First-principles data

Compound, Space group, Case, Theory, Remark, Formation energy [eV]
Al₅Ni₂TaTi₂, P4/mbm, "Al_{Ti}× defect, 40-atom simulation cell, with respect to the elemental phases", MACE-MPA-0 (machine-learned potential), -, 0.55
ordered In₀.₈Al₀.₂Sb, I4̄, "V_{Al}× defect, 40-atom simulation cell, with respect to the elemental phases", rVV10, doubtful: it includes the strain energy of another functional's geometry, 1.44
ordered Mg₀.₅Zn₀.₅S₀.₂₅Te₀.₇₅, Pm, "V_{Zn}× defect (site 2 of 2), 32-atom simulation cell, with respect to the elemental phases", r2SCAN+D3(BJ)-ATM, doubtful: it includes the strain energy of another functional's geometry, 3.14
Ru3CuAl4, Pmmm, "neutral Cu vacancy, 32-atom cell, from the pure elements", r2SCAN+SOC, doubtful: it includes the strain energy of another functional's geometry, 1.12
SnIn₅Au₃, P3m1, "V_{In}× defect (site 4 of 5), 36-atom simulation cell, with respect to the elemental phases", MACE-MPA-0 (machine-learned potential), -, 0.72
GaCo₄Y₄, C2/m, "V_{Co}× defect (10-fold site), 27-atom simulation cell, with respect to the elemental phases", r²SCAN, -, 0.49
In₂LaKCl₆, R3, "Hᵢ× defect, 30-atom simulation cell, with respect to the elemental phases", r2SCAN+rVV10, doubtful: it includes the strain energy of another functional's geometry, 1.42
NiZr₄Si₄, C2/m, "V_{Si}× defect (9-fold site), 27-atom simulation cell, with respect to the elemental phases", DFT-LDA, doubtful: it includes the strain energy of another functional's geometry, 3.44
CuPtBa₂Sb₂, P6̄m2, "V_{Cu}× defect, 24-atom simulation cell, with respect to the elemental phases", r2SCAN+SOC, doubtful: it includes the strain energy of another functional's geometry, 0.55
BaAu2SiSe4, I222, "neutral Se vacancy, 32-atom cell, from the pure elements", SevenNet-0 (machine-learned potential), -, 1.01
Al₂Cu₃Ti₅, P3m1, "V_{Cu}× defect (site 3 of 3), 40-atom simulation cell, with respect to the elemental phases", MACE-MPA-0 (machine-learned potential), -, 1.24
Hf4VC5, R-3m, "neutral Hf vacancy (site 2 of 2), 30-atom cell, from the pure elements", MACE-MPA-0 (machine-learned potential), -, 7.16
HfZr3Ta2N6, Cm, "neutral Hf-on-Ta antisite (site 1 of 2), 36-atom cell, from the pure elements", PET-OMAD-S (machine-learned potential), -, -1.16
AuCsI₄O₁₂, C2, "V_{I}× defect (site 2 of 2), 36-atom simulation cell, with respect to the elemental phases", HSE, doubtful: it includes the strain energy of another functional's geometry, 2.58
AlCdLa₃S₇, P6₃, "Sᵢ× defect, 24-atom simulation cell, with respect to the elemental phases", PET-OMAD-S (machine-learned potential), -, 1.03
NbCo2Te3, P21/m, "neutral Co interstitial, 24-atom cell, from the pure elements", r²SCAN, doubtful: it includes the strain energy of another functional's geometry, 0.45
Al₉Pd₂Ba, P6/mmm, "Al_{Pd}× defect, 24-atom simulation cell, with respect to the elemental phases", MS2, doubtful: it includes the strain energy of another functional's geometry, 3.35
LiFeSiO4, Pc, "neutral O vacancy (site 3 of 4), 28-atom cell, from the pure elements", r²SCAN, doubtful, 6.06
FeTa₄P, P4/mcc, "P_{Fe}× defect, 24-atom simulation cell, with respect to the elemental phases", GGA-PBEsol, -, -2.32
SnIr₄Sr₂Sb₃, P4̄m2, "V_{Sr}× defect, 30-atom simulation cell, with respect to the elemental phases", HSE, doubtful: it includes the strain energy of another functional's geometry, 3.72
ordered VW₀.₅Mo₀.₅Te₄, P3m1, "v_{Te}× defect (site 7 of 8), 48-atom simulation cell, with respect to the elemental phases", r2SCAN+rVV10, -, 1.57
Al₄GaBP₆, P1, "V_{P}× defect (site 4 of 6), 24-atom simulation cell, with respect to the elemental phases", HSE, doubtful: it includes the strain energy of another functional's geometry, 3.86
Mg3HfNi8, Cm, "neutral Ni vacancy (site 1 of 4), 36-atom cell, from the pure elements", PET-OMat-S (machine-learned potential), -, 1.70
ordered In₀.₆Al₀.₄As, C2/m, "V_{As}× defect (site 1 of 3), 30-atom simulation cell, with respect to the elemental phases", r²SCAN, -, 0.03
AlZn₅Y₆, Cmmm, "Al_{Y}× defect (next to 1 Al and 7 Zn), 36-atom simulation cell, with respect to the elemental phases", r2SCAN+SOC, doubtful: it includes the strain energy of another functional's geometry, 0.81
ZrTiFe2, P4/mmm, "neutral Ti vacancy, 32-atom cell, from the pure elements", HSE, doubtful: it includes the strain energy of another functional's geometry, 4.89
ZnCu₄Zr, F4̄3m, "V_{Cu}× defect, 24-atom simulation cell, with respect to the elemental phases", MACE-MPA-0 (machine-learned potential), -, 0.86
Pb₆S₂SeTe₃, C2/m, "Pb_{S}× defect, 36-atom simulation cell, with respect to the elemental phases", DFT-LDA, doubtful: it includes the strain energy of another functional's geometry, 1.79
In₄Ba₉N, P1̄, "V_{In}× defect, 28-atom simulation cell, with respect to the elemental phases", rev-vdW-DF2, doubtful: it includes the strain energy of another functional's geometry, 1.25
Cr₂ZnTe₄, Fd3̄m, "V_{Zn}× defect, 28-atom simulation cell, with respect to the elemental phases", vdW-DF2, doubtful: it includes the strain energy of another functional's geometry, 0.47
NiNb₃, Pm3̄n, "V_{Nb}× defect, in the nickel-rich limit, using a cell of 32 atoms", BEEF-vdW, doubtful: it includes the strain energy of another functional's geometry, 2.16
UPS, P4/nmm, "Oᵢ× defect, 24-atom simulation cell, with respect to the elemental phases", GGA-PBEsol, -, -1.59